r2SCAN run on SrMg2Ag4, (100) film, about 11 Å thick (on the ordered crystal's own axes), with Pd for the outermost Ag finished: work function = 4.0 eV
SOGGA11 run on monoclinic SrWO₄ (C2/c, no. 15), substitutional Ag impurity at the W site (Ag_W), 1 in 4 (remark: doubtful) finished: theoretical widest gap in the density of states around EF = 2.425 eV
PET-MAD-S 1.6 (machine-learned potential) run on orthorhombic Ti₅Ta₅Si₆ (Amm2, no. 38), neutral Ti on the Ta site (Ti_Ta) (next to 5 Si, 4 Ta and 6 Ti), 32-atom cell, from the pure elements finished: defect formation energy = -0.3 eV
r2SCAN run on tetragonal PuOs₂Si₂(100) surface (I4/mmm, no. 139), 8.2 Å film (remark: doubtful: it includes the strain energy of another functional's geometry) finished: E_surf = 2.4 J/m^2
HSE06 run on monoclinic La₂Ni₃Si₂(100) surface (C2/m, no. 12), 9.5 Å film finished: work function = 2.3 eV
PET-OMAD-S (machine-learned potential) run on tetragonal BaPt₂P₂ (I4/mmm, no. 139), neutral interstitial P (Pᵢ), 25-atom cell, from the pure elements finished: defect formation energy = 1.6 eV
r2SCAN run on RuCuO₄, (010) surface slab, about 9 Å thick ({100} on the underlying tetragonal axes), with S for the outermost O finished: average DOS within approximately ±0.2 eV of the Fermi level = 0.481 states/eV per atom
HSE06 run on tetragonal MgPt₆Al (P4/mmm, no. 123), neutral Pt on the Al site (Pt_Al), 32-atom cell finished: average DOS within approximately ±0.4 eV of the Fermi level = 0.658 states/eV per atom
DD-PBE0 run on SrYLuF8 (C2) finished: strong-absorption onset (α = 10 μm⁻¹) = 12.85 eV, R at 589 nm = 3.434 %, real refractive index (589 nm) = 1.455, extinction coefficient k at 589 nm = 0.000, real refractive index (193 nm) = 1.500, extinction coefficient k at 193 nm = 0.000
HSE06 run on rhombohedral ordered Cd₀.₆Zn₀.₄Se₀.₄Te₀.₆ (R3m, no. 160) finished: a-axis length = 4.403 Å, c = 53.97 Å, crystallographic density Dx = 5.546 g/cc, average nearest-neighbour interatomic distance = 2.640 Å, shortest interatomic distance d_min = 2.468 Å
r2SCAN run on trigonal RbHgTlCl₆ (P312, no. 149) finished: a-axis length = 6.861 Å, c = 7.262 Å
PBEsol run on tetragonal BaFeP(100) surface (P4/nmm, no. 129), 11.4 Å film finished: work function = 2.8 eV
LDA run on trigonal ordered In₀.₂₅Ga₀.₇₅Se₀.₅S₀.₅ (P3̄m1, no. 164), substitutional Al impurity at the Ga site (Al_Ga) (next to 1 Ga and 3 Se), 1 in 18 (remark: doubtful: it includes the strain energy of another functional's geometry) finished: ΔE_sub = -0.3 eV
PET-MAD-S 1.6 (machine-learned potential) run on Mg4NbPd5 (P4/mmm), (101) surface, 8.7 Å film finished: E_surf = 1.7 J/m^2
r2SCAN+D3(BJ) run on tetragonal In₂SnTe (I4̄2d, no. 122) finished: theoretical highest occupied to lowest unoccupied eigenvalue gap = 0.119 eV
r2SCAN run on rhombohedral HfTa₄VC₄ (R3̄m, no. 166) finished: a-axis length = 3.131 Å, c = 44.42 Å
PBEsol+SOC run on monoclinic Mg₃HfTiMnN₆ (C2, no. 5) finished: maximum local spin moment = 2.695 Bohr magnetons, maximum absolute local orbital moment = 0.014 Bohr magnetons
r2SCAN run on tetragonal Hf₅AlPb₂(101) surface (I4/mcm, no. 140), 4.9 Å film finished: average DOS within approximately ±0.2 eV of the Fermi level = 0.981 states/eV per atom
HSE06 run on Ga7AlAs8 (Fmm2), In substituting for Ga (site 2 of 3), 1 in 14 finished: theoretical widest gap in the density of states around EF = 1.440 eV, theoretical highest occupied to lowest unoccupied eigenvalue gap = 1.440 eV
HSE06 run on monoclinic Zr₃Cr₂N₅(100) surface (C2/m, no. 12), 8.8 Å film finished: average DOS within approximately ±0.2 eV of the Fermi level = 0.111 states/eV per atom, spin polarization P close to the Fermi level = -21.39 %, maximum local spin moment = 2.981 Bohr magnetons
sX-LDA run on tetragonal In₂PBi (I4̄2d, no. 122) (remark: doubtful: the k-points may have missed a band edge, or a crossing of bands) finished: theoretical highest occupied to lowest unoccupied eigenvalue gap = 0.060 eV
r2SCAN+rVV10 run on rhombohedral BiFeO3 (R3c), Li substituting for Bi, 1 in 8 finished: theoretical widest gap in the density of states around EF = 0.766 eV, theoretical highest occupied to lowest unoccupied eigenvalue gap = 0.766 eV
PBEsol run on tetragonal V₅S₄ (I4/m, no. 87), substitutional Li impurity at the vanadium site (Li_V) (7-fold site), 1 in 15 finished: ΔE_sub = 0.3 eV
HSE06 run on Mg₂LaZn₂Sn₂, (112̄0) surface slab, about 9 Å thick (on the ordered crystal's own axes), with Cd for the outermost Mg finished: theoretical band gap Eg = 0.0 eV
GAM run on RuB2 (Pmmn), (100) surface, 14.3 Å film finished: average DOS within approximately ±0.2 eV of the Fermi level = 0.256 states/eV per atom
optB86b-vdW run on hexagonal TiCu₂(101̄0) surface (P6/mmm, no. 191), 10.9 Å film (remark: doubtful: it includes the strain energy of another functional's geometry) finished: E_surf = 2.3 J/m^2
HSEsol run on tetragonal PdAuSb₄ (P4/mmm, no. 123) finished: average DOS within approximately ±0.4 eV of the Fermi level = 0.327 states/eV per atom
EAM (force field) run on cubic ZrPtNi₄ (F4̄3m, no. 216) finished: mean atomic volume = 13 Å3/atom
PBEsol run on rhombohedral Co₂Al₃(101̄1) surface (R3̄m, no. 166), 7.1 Å film finished: average DOS within approximately ±0.2 eV of the Fermi level = 0.935 states/eV per atom, spin polarization P close to the Fermi level = -28.96 %, maximum local spin moment = 1.088 Bohr magnetons
r2SCAN run on GdPtSi (I41md) finished: theoretical band gap Eg = 0.0 eV
HLE17 run on trigonal SnP₂O₆F₂ (P3̄, no. 147) finished: me* = 1.08 m₀
HSE06 run on monoclinic In₅GaP₆ (C2, no. 5), neutral vacancy on the P sublattice (V_P) (site 1 of 3), 36-atom cell (remark: doubtful: the moment doesn't fit the electron count, so bands are partly filled on this k-mesh) finished: theoretical widest gap in the density of states around EF = 0.621 eV, theoretical highest occupied to lowest unoccupied eigenvalue gap = 0.000 eV, total magnetic moment per cell = 0.750 Bohr magnetons, maximum local spin moment = 0.055 Bohr magnetons